LaSi2NbO8 [I-4m2], (100) surface, 6.9 Å film | HSE06@PBE | electron affinity 3.9 eV
BiLiO₂ [No. 25], V(O) (q = 0) (next to 2 Li), under +4.5% of biaxial strain in the (100) plane (on the ordered crystal's own axes), 32-atom cell, from the pure elements | DFT-LDA (remark: doubtful: it includes the strain energy of another functional's geometry) | formation energy 4.2 eV
Mo2Te3S [Cm], sheet, 1 layer | GLLB-SC | calculated band gap 1.6 eV
CoSe (cobalt(II) selenide) [No. 164], Fe(Co), 1 in 18 | DFT-LDA (remark: doubtful) | density of states within about 0.4 eV of the Fermi level 0.954 states/eV per atom